AM05 run on rhombohedral Ta6Pt7 (#166) (remark: doubtful: it includes the strain energy of another functional's geometry) finished: E_form = -0.5 eV/atom
DFT (r2SCAN) run on cubic LaPo (#225) (remark: doubtful) finished: E_form = -1.5 eV/atom
DFT (r2SCAN) run on trigonal TlPtSbO6 (#149) finished: E_form = -1.1 eV/atom
PET-OMat-S (machine-learned potential) run on orthorhombic ZrPd6Ga (#38) finished: E_form = -0.7 eV/atom